First-principles data

a substrate-free Hf0.5Zr0.5O2 film with a thickness of 10 cation layers, cut parallel to the (111) plane of the polar Pca21 crystal (polarization along the c axis, alternating Hf/Zr layers, per 45 Å² surface cell: 4 adsorbed H2O per side, 1 H⁺ moved from the positive to the negative side) was studied in r2SCAN+rVV10 (remark: not checked against measurements), where its relaxation of the metal-layer spacing d_1,2 compared with the bulk crystal (first layer on the positive side of the polarization) equals -0.5 %, its relaxation of the metal-layer spacing d_2,3 compared with the bulk crystal (first layer on the positive side of the polarization) equals -0.3 %, its relaxation of the metal-layer spacing d_3,4 compared with the bulk crystal (first layer on the positive side of the polarization) equals -0.1 %, its relaxation of the metal-layer spacing d_4,5 compared with the bulk crystal (first layer on the positive side of the polarization) equals 0.0 %, its relaxation of the metal-layer spacing d_5,6 compared with the bulk crystal (first layer on the positive side of the polarization) equals 0.0 % and its relaxation of the metal-layer spacing d_6,7 compared with the bulk crystal (first layer on the positive side of the polarization) equals 0.0 %.